Simulation summary

* Cu [Fm-3m, No. 225], Ti_Cu-N_i pair, periodic simulation cell of 108 sites: RPBE on rescaled r2SCAN geometries (remark: not checked against measurements; only an order of magnitude, with no vibrational entropy) equilibrium log₁₀[c_pair/(c_1 c_2)] in dilute solution at 100 °C (c_1 and c_2 for unpaired atoms, all concentrations per host atom) 20.4, equilibrium log₁₀[c_pair/(c_1 c_2)] in dilute solution at 400 °C (c_1 and c_2 for unpaired atoms, all concentrations per host atom) 11.7